ZrO2 (polar orthorhombic, No. 29) doped with La on 6.25% of cation sites and Cl on 3.12% of anion sites, fully relaxed, one Zr30La2O62Cl2 SQS, uniform switching through the tetragonal P4_2/nmc structure
functional: HSE06 on r2SCAN+rVV10 geometries
calculated E_g (at the transition state): 5.27 eV